Ta5Mn4Ni in P4/mmm, at 8 GPa; DFT-PBEsol; atomic volume: 13.5 Å^3/atom
SnGe7Se4Te4 in Pm; rev-vdW-DF2 (remark: doubtful: the gap is so narrow that the bands may be inverted); electron effective mass: 0.20 m₀
ScSeTe in P-1; mTASK; electron effective mass: 0.48 m₀
Pt2AuSn4 in R-3m, +1% biaxial strain in the (0001) plane; PET-OMat-S (machine-learned potential); energy relative to the unstrained structure: 1.868 meV/atom; half-trace of the in-plane stress tensor (compression negative): 1.302 GPa